Calculated properties

a mean-field microkinetic model on RPBE//rev-vdW-DF2 (worse than guessing on published processes) run on Ru growth on Ru(0001) by thermal ALD, half-cycle A: Ru(chd)(CO)3, half-cycle B: N2H4, doses: 10 Pa for 2 s then 100 Pa for 10 s, with 5 s purges, chd: 1,3-cyclohexadiene (remark: this model missed its lab check; the model has no sink for the precursor's carbon, so any that stays limits growth; unlimited, CVD-like growth from an endless supply of gas, with solid C favoured) finished: net GPC (Ru, 200 °C) = 150 atoms/nm²